Computed values

formula  space group  case  functional  remark  result  measured
Si2 Ta2 W1  P4/mbm  -  r2SCAN-L  doubtful: it includes the strain energy of another functional's geometry  heat of formation -0.4 eV atom⁻¹  -
Br2 Cl4 Rb2 Ru1  I4/mmm  (1 0 0) surface, 14.2 Å film  DFT-LDA  -  E_vac − E_F 6.0 eV  -
Si2 Ta2 V1  P4/mbm  -  r2SCAN meta-GGA  -  cell length a 6.460 Å; lattice parameter c 3.554 Å  -
Ca1 Cu1 La1 Ni1  Amm2  (1 1 0) surface, 8.5 Å film  DFT-LDA  doubtful: it includes the strain energy of another functional's geometry  E_surf 0.9 J/m^2  -
zircon-type ZrSiO4  -  -  DD-RSH-CAM  -  calculated maximum gap around the Fermi energy 8.181 eV; calculated HOMO-LUMO energy gap ΔE_HL 8.181 eV  band gap 6.5 eV (body-centred tetragonal, approximate experimental value)
As1 Au2 Ba1 P1 Sr1  C2221  -  optPBE-vdW  doubtful: it includes the strain energy of another functional's geometry  mixing enthalpy with respect to I-4m2 BaSrAu2P2 and I-4m2 BaSrAu2As2 2.851 meV per atom  -
BaZn2Sb2  P4/nmm  (100) surface, 7.6 Å film  DFT (PBEsol)  -  E_surf 0.5 J/m^2  -
Al3 Ga1 In4 Sb8  Cm  germanium atom occupying an aluminum lattice site (GeAl) (site 3 of 3), 11.1% Ge  r2SCAN meta-GGA  -  cell length a 14.88 Å; lattice constant b 4.522 Å; lattice parameter c 15.59 Å; ⟨d⟩ from the doped site to its 4 NNs 2.724 Å; ΔV_atom/V_atom 0.612 %  -
rocksaline MgMoN2  -  germanium atom occupying a magnesium lattice site (GeMg), 1 in 8  AM05  -  substitution energy 4.2 eV  -
Cu3 Sr5  Fmmm  zinc atom occupying a copper lattice site (ZnCu) (8-fold site), 1 in 12  DFT (PBEsol)  -  substitution energy -0.5 eV  -
Ag1 In4  I4/m  (1 0 0) surface, 3.4 Å film  PET-OMAD-S (machine-learned potential)  -  E_surf 0.6 J/m^2  -
Cu2 Li1 P2 Y1  P-3m1  (10-10) surface, 13.6 Å film  r2SCAN+rVV10  -  electronic density of states near the Fermi level (within about 0.2 eV) 0.091 states/eV per atom  -
ordered AlAs0.5Sb0.5  P3m1  -  r2SCAN meta-GGA  -  heat of formation -0.4 eV atom⁻¹  -
scheelite-type SrMoO4  I41/a  rubidium atom occupying a strontium lattice site (RbSr), 1 in 4  DD-r2SCANH  -  calculated maximum gap around the Fermi energy 4.640 eV; calculated HOMO-LUMO energy gap ΔE_HL 1.222 eV; total magnetic moment per cell 1 Bohr magnetons; highest spin moment of any atom 0.240 Bohr magnetons  -
GaAl3As4  P3m1  neutral Ga-on-As antisite (site 7 of 8), 64-atom cell, from the pure elements  DFT (PBEsol)  doubtful  defect formation energy 2.6 eV  -
rhombohedral BiFeO3  R3c  hafnium atom occupying a bismuth lattice site (HfBi), 1 in 6  rSCAN  doubtful  total magnetic moment per cell 0.361 Bohr magnetons; highest spin moment of any atom 3.959 Bohr magnetons  -